Calculated properties

When the B1 Cu1 Ir1 (100) surface (#43) (film thickness 8.6 Å) is calculated with DFT (PBEsol), the specific surface energy is 2.3 J m⁻².
We ran mBEEF on the Ga1 La2 Te1 (001) surface (#63) (film thickness 17.4 Å) (remark: doubtful: it includes the strain energy of another functional's geometry) and found that its specific surface energy is 0.8 J m⁻².